Calculated properties

Compound  System  Functional  Remark  Shortest hafnium–oxygen distance, from the molecule to the surface [angstrom]  Shortest nitrogen–silicon distance, from the molecule to the surface [angstrom]  Height of the precursor's Hf relative to the undisturbed layer's topmost non-H atom [angstrom]  Total Bader charge of the adsorbed molecule [e]
dried amorphous SiO2, with strained, exposed Si and 1.4 free OH per nm²  tetrakis(dimethylamido)hafnium adsorbed on a full inhibitor layer of aniline (bound by aniline → C6H6N* + H*; 1.4 per nm²), 1.45 nm² cell  r²SCAN+rVV10  one patch of a glass that a learned potential made; the slab has a lower form  2.27  1.85  -0.2  0.04